Calculated properties

Formula & Symmetry & Theory & ΔE_f [eV/atom] \\
\hline
Au3Sn2Ge2 & C2/m & r2SCAN & 0.04 \\